Compound & Case & Functional & Remark & Sn 3d5/2 BE (vs. E_vac of the adsorbate-free surface, one-point calibration to experiment) [eV] \\
\hline
hydroxylated rutile SnO2(110) with terminal OH groups at 4.7 per nm² and bridging OH groups at 4.7 per nm² & surface Sn atom (bonded to 6 O, and to Zn of the adsorbate; 2.1 Å below the adsorbate-free surface's top heavy atom) beside the adsorbed product of the step O-H* + O-ZnEt* → (O)2Zn* + C2H6 (earlier: ZnEt2 binds at O-H and loses Et as C2H6), θ = 0.78 nm⁻² & PBEsol ΔSCF on r2SCAN+rVV10 geometries & its lab check passed, but had no case like this; its calibration, in a metal, may not carry over; the product may have lower forms & 491.63 \\